At the r2SCAN+rVV10 level, MoPb12S2 (space group R3m, rhombohedral) shows a total magnetic moment per atom of 0.00 Bohr magnetons per atom.
At the Boltzmann transport in two models of scattering (r2SCAN's bands fitted to HSE06's, with spin-orbit coupling) level, Y2SiCl2 (space group P-3m1, trigonal) (temperature: 300, bands: hse06, doping: 20) shows a dual-sign Seebeck coefficient at room temperature of -308 μV/K.
According to r2SCAN+rVV10, Z phase (CrNbN) has a total magnetic moment per atom of 0.00 Bohr magnetons per atom.
At the DFT (PBE) level, BaCO3 (space group P6_3mc, hexagonal) shows a formation energy per atom of -2.27 eV/atom. In the lab, BaCO3 (witherite, Pnma) shows a formation enthalpy of -1216.3 kJ/mol (298 K).
At the DFT (r2SCAN) level, Rh2Sn (space group Pnma, orthorhombic) shows a ρ_calc of 11.40 g cm⁻³, an energy above the lowest-energy combination of other phases of -11 meV/atom, a cohesive energy of 5.05 eV/atom and a total DOS at the Fermi energy of 0.54 per eV per atom.
According to hybrid DFT (HSE06), CaTiOF4 (space group P21/c) has a computed bandgap energy of 5.71 eV.
At the DD-RSH-CAM with spin-orbit coupling level, CdZn2PBr3 (space group Pm, monoclinic) shows a computed minimum direct energy gap less the fundamental gap with the dielectric-dependent range-separated hybrid DD-RSH-CAM of 0.00 eV.
According to DFT (r2SCAN), LuPaO4 (space group I41/amd) has a formation energy per atom of -3.98 eV/atom.
According to r2SCAN+rVV10, Ba3Pb5S8 (space group R-3m, rhombohedral) has a ρ_calc of 6.19 g cm⁻³, an energy above the lowest-energy combination of other phases of 19 meV/atom and a cohesive energy of 4.24 eV/atom.
According to r2SCAN+rVV10, demicheleite-(Cl) (BiSCl) (space group Pnma) has a ρ_calc of 5.95 g cm⁻³, an energy above the lowest-energy combination of other phases of -36 meV/atom and a cohesive energy of 3.14 eV/atom. Experiment gives it a density of 6.04 g/cm³ (298 K, X-ray).
According to hybrid DFT (HSE06), PbGeS3 (space group Pnma) has a computed bandgap energy of 1.11 eV. As measured, PbGeS3 (monoclinic, P21/c) has a band gap of 2.4 eV.
According to r2SCAN+rVV10, OsPdAs4 (space group Pc, monoclinic) has a total magnetic moment per atom of 0.00 Bohr magnetons per atom.
At the DFT (r2SCAN) level, BaB2O3F2 (space group C2) shows a total magnetic moment per atom of 0.00 Bohr magnetons per atom.
At the hybrid DFT (HSE06) level, Mg3Zn2O5 (space group I4/mmm, tetragonal) shows a computed bandgap energy of 4.00 eV.
At the r2SCAN+rVV10 level, Mg2Zn2Ta2O9 (space group P-3, trigonal) (spin-paired calculation) shows a formation energy per atom of -2.75 eV/atom.
According to DFT (r2SCAN), LuAgTe2 (space group R-3m, rhombohedral) has an electronic dielectric constant of 9.95.